DFT results

## PbAl₉P₉Te₂S₃₆ (P1, #1)
HSE06 results
calculated smallest direct band-gap energy Eg,dir: 1.53 eV